Calculated properties

compound, symmetry, system, theory, result
BaIrO5, P-1, "(010) surface, 11.6 Å film", MACE-MPA-0 (machine-learned potential), surface energy per unit area 0.3 J m⁻²
Rh3Al4, C2/m, -, r2SCAN, lattice parameter a 7.255 Å; unit-cell parameter b 4.186 Å; c-axis length 7.150 Å; D_calc 6.771 g cm⁻³; average distance from each atom to its closest neighbor 2.514 Å; average distance between Rh and its 11 nearest neighbours 2.665 Å
Al2PAs, R-3m, "Sb substituting for As, 5.56% Sb", LDA, electronic density of states near the Fermi level (within about 0.4 eV) 0.309 states/eV per atom
Al2GaP3, C2/m, -, rMS-RPBEl, electronic density of states near the Fermi level (within about 0.4 eV) 0.366 states/eV per atom